Calculations on a 2D slab of bulk Janus 3R-MoSSe (1 ML) with DFT-LDA yield an effective mass of electrons of 0.54 m₀.
With HSE06@PBE, we obtain for the (010) CsGeBr2Cl surface [Cm, monoclinic] (8.0 Å thick film) an ionization energy of 6.45 eV.
Calculations on a sheet of Cr2BrCl5 with DFT (PBE) (remark: doubtful: it includes the strain energy of another functional's geometry) yield a ΔE_mix vs. isostructural 2D CrBr3 and 2D CrCl3 of 2.262 meV/atom.
With r²SCAN+D3(BJ), we obtain for a neutral O vacancy (site 1 of 2) in LaYO3 [R32] (40-atom cell) a computed largest energy gap near the Fermi level of 3.266 eV and a computed electronic gap between occupied and empty levels of 0.975 eV.
Calculations on RhAsSe3 [C2/m, monoclinic] with rev-vdW-DF2 yield a N(E) within ~0.4 eV of EF of 0.175 states/eV per atom.
With DFT (r2SCAN), we obtain for TiMoN [Imma, orthorhombic] a computed band gap of 0.00 eV.
Calculations on an Au substitutional on Ru (next to 2 Pt, 4 Rh and 6 Ru) in Ru2RhPt [Pmm2, orthorhombic] (x_Au = 25%) with DFT (PBEsol) yield a N(E) within ~0.4 eV of EF of 1.397 states/eV per atom.
Calculations on the (11-20) Be3CdS3Se surface [R3m, rhombohedral] (9.0 Å thick film) with DFT (r2SCAN) yield a surface energy per unit area of 0.19 J/m^2.
With DFT (PBEsol), we obtain for Li2TaNbO6 [C2] a computed band gap of 3.78 eV.
Calculations on Hf2Sn2S3TeSe4 [Pm, monoclinic] with r²SCAN+D3(BJ) yield a mean Se–neighbor distance (3 nearest neighbors) of 2.689 Å and a mean Te–neighbor distance (3 nearest neighbors) of 2.912 Å.
Calculations on the (11-20) InGaZnO4 surface [R3m, rhombohedral] (8.3 Å thick film) with PBE+D3(BJ) (remark: doubtful: it includes the strain energy of another functional's geometry) yield a surface energy per unit area of 1.28 J/m^2.
Calculations on YHo3N4 [Pm-3m, cubic] with DFT (PBEsol) yield a computed band gap of 0.00 eV.
With DFT (r2SCAN), we obtain for TiNb2MoSi8 [C222, orthorhombic] a unit-cell parameter a of 8.353 Å, a lattice parameter b of 8.604 Å and a unit-cell edge length c of 4.728 Å.
Calculations on Fe2CoNi [P4/mmm, tetragonal] with DFT (PBEsol) yield a B0 of 180 GPa.
With DFT (PBEsol), we obtain for a La substitutional on Ca in cotunnite-type CaH2 (substitution level 1/8) (remark: doubtful) a total magnetization of the cell of 0.495 μ_B and a largest single-site spin moment (m_max) of 0.052 μ_B.
With DFT (PBEsol), we obtain for neutral antisite As on the Sb sublattice in Al3AsSb2 [Cm, monoclinic] (periodic cell with 30 atoms) a computed largest energy gap near the Fermi level of 1.018 eV and a computed electronic gap between occupied and empty levels of 1.018 eV.
With DFT (PBE), we obtain for a neutral missing B atom in zinc blende BP (54-atom cell, B-rich growth conditions) (remark: doubtful) a defect formation energy of 3.62 eV.
Calculations on a neutral P interstitial in GaAl2PAs2 [Pm] (24-atom cell) with DFT (PBE) (remark: doubtful: the moment doesn't fit the electron count, so bands are partly filled on this k-mesh) yield a total magnetization of the cell of 0.773 μ_B and a largest single-site spin moment (m_max) of 0.120 μ_B.
Calculations on neutral antisite Mg on the Zn sublattice in ordered Mg0.5Zn0.5O [R-3m, rhombohedral] (52-atom cell, μi = μi(pure element)) with DFT (PBEsol) yield a defect formation energy of -2.84 eV.
Calculations on a neutral Te-on-Se antisite in a sheet of HfSeTe (48-atom cell) with DFT (PBEsol) yield a work function of 4.81 eV.
Calculations on a 2D slab of Bi3Sb3Se3TeS5 with DFT-LDA (remark: doubtful) yield an ionization energy of 5.80 eV.
With DFT (PBE), we obtain for the (110) bcc Cr surface (4.0 Å thick film) (remark: doubtful) an average nearest-neighbour interatomic distance of 2.294 Å, a slab thickness between the outermost nuclei of 1.799 Å and a smallest interatomic separation of 2.294 Å.
Calculations on a Te substitutional on I in NbSbI [P-6m2, hexagonal] (x_Te = 25%) with rev-vdW-DF2 yield a N(E) within ~0.4 eV of EF of 0.662 states/eV per atom.
Calculations on TaSi3C4 [Cm, monoclinic] with optB88-vdW yield a N(E) within ~0.4 eV of EF of 0.297 states/eV per atom.
With DFT (PBEsol), we obtain for a neutral native Zr interstitial in α-Zr (36-atom cell, μi = μi(pure element)) a defect formation energy of 3.20 eV.
With PBE+D3, we obtain for a (001)-oriented surface of paratellurite (TeO2) (5.6 Å thick film) an electron affinity of 4.70 eV.
Calculations on Sc2In2GaN5 [Cm, monoclinic] with HSE03 yield a computed band gap of 2.75 eV.
With DFT-LDA, we obtain for a (11-20) slab of CoPdNi (thickness ≈ 8 Å) a N(E) within ~0.2 eV of EF of 1.304 states/eV per atom, a spin polarisation in the vicinity of the Fermi level of -71.79 % and a largest single-site spin moment (m_max) of 1.918 μ_B.
With DFT (r2SCAN), we obtain for a (0001) slab of Sb (thickness ~7 Å, Bi replacing the outermost Sb atoms) (remark: doubtful) a work function of 3.73 eV.
Calculations on MnP-type IrSi with WC yield a N(E) within ~0.2 eV of EF of 0.400 states/eV per atom.
With SevenNet-l3i5 (machine-learned potential), we obtain for HfTiTa4Nb2C8 [P-1, triclinic] a mean atomic volume of 11.3 Å3/atom.
Calculations on an Al substitutional on Ga in BaLaGaO4 [P2_12_12_1, orthorhombic] (substitution level 1/4) with MACE-MPA-0 (machine-learned potential) yield a substitutional energy of -2.79 eV.